Simulation summary

| Formula | Case | Functional | Remark | all-site mean magnitude of C_Q (eQV_zz/h) for ⁶⁷Zn [MHz] | ⟨abs(C_Q)⟩ of ⁶⁷Zn over the 27 sites with 4 Zn–O bonds each [MHz] | ⟨abs(C_Q)⟩ of ⁶⁷Zn over the 8 sites with 5 Zn–O bonds each [MHz] |
|---|---|---|---|---|---|---|
| gallium zinc oxide (amorphous, 1 Ga per 1 Zn) | 36 Zn atoms, defect-free, melt-quenched sample 4 | r2SCAN with semicore states | such values missed their lab check; a learned potential made the glass | 22.2 | 22.8 | 20.9 |